DFT results

* Be2Cd2ZnHgS6 (space group Cm): r2SCAN shortest center-to-vertex distance in the Cd coordination polyhedron 2.475 angstrom, longest Cd–neighbour distance in the first coordination sphere 2.535 angstrom
* SiP (silicon phosphide) (space group P-3m1), (0001)-plane biaxial strain: -2%: r2SCAN+D3(BJ) lattice strain Δd/d0 of the (0001) planes 1.602 %
* Hg5Se4Te (space group R3m): Stillinger-Weber (force field) isotropic shear modulus μ (Hill approximation) 17.07 GPa, Young's modulus (Voigt–Reuss–Hill average) 45.84 GPa, elastic stiffness constant C11 72.19 GPa, elastic stiffness constant C12 37.06 GPa, elastic stiffness constant C13 35.27 GPa, elastic stiffness constant C33 78.01 GPa
* Ga7P4As3 (space group R3m): PET-OMAD-S (machine-learned potential) isotropic shear modulus μ (Hill approximation) 41.38 GPa, Young's modulus (Voigt–Reuss–Hill average) 104.2 GPa, elastic stiffness constant C11 135.9 GPa, elastic stiffness constant C12 45.64 GPa, elastic stiffness constant C13 35.52 GPa, elastic stiffness constant C33 144.3 GPa